Formula, Symmetry, System, Theory, Result
rhombohedral Cs₄BeP₂ (112̄0) surface, R3̄m, 6.0 Å film, HSE06, valence band maximum below the vacuum level 1.84 eV
Cu4Ag4Al, Cm, -, r²SCAN, average distance d_avg from Cu to the 12 nearest atoms 2.723 angstrom
monoclinic SrZrO₃ (0 0 1) surface, C2/c, 11.1 Å film, r²SCAN, valence band maximum below the vacuum level 5.40 eV
hexagonal Co (0001) surface, P6/mmm, 10.4 Å film, PBEsol, avg. NN distance r_NN 2.264 angstrom; slab thickness d between the centres of the outermost atoms 9.255 angstrom; shortest interatomic contact 2.253 angstrom
tetragonal MgMo₂Rh₃, P4/mmm, -, r²SCAN, a-axis length 2.800 angstrom; lattice parameter c 11.19 angstrom; D_calc 9.931 g cm⁻³; avg. NN distance r_NN 2.697 angstrom; average distance d_avg from Rh to the 12 nearest atoms 2.747 angstrom
tetragonal BaPdGe₃ (1 0 0) surface, I4mm, 6.8 Å film, r2SCAN+SOC, DOS near E_F (about ±0.2 eV) 0.455 states/eV per atom
trigonal Cd₄Zn₂S₅Te, P3m1, "neutral missing Zn atom (VZn) (next to 4 S), 36-atom cell, from the pure elements", PBEsol, defect formation enthalpy ΔH_f 3.57 eV
2H-NbTe₂, P6₃/mmc, "nanosheet, 3 layers", r2SCAN+D3(BJ), avg. NN distance r_NN 2.796 angstrom; thickness d from the bottommost to the topmost atom 17.26 angstrom; mean interlayer distance 6.800 angstrom
trigonal Sr₂MgS₃ (101̄0) surface, P3̄m1, 7.0 Å film, HISS, EA 2.27 eV
tetragonal Mg₄Ag₅Bi, P4/mmm, -, PBEsol, mean atomic volume 18.9 A^3/atom
tetragonal YHfNi, P4/nmm, -, HSE06, DOS near E_F (about ±0.2 eV) 0.792 states/eV per atom
tetragonal SrCuGaSi₂ (1 0 0) surface, I4̄m2, 8.5 Å film, r²SCAN, DOS near E_F (about ±0.2 eV) 0.420 states/eV per atom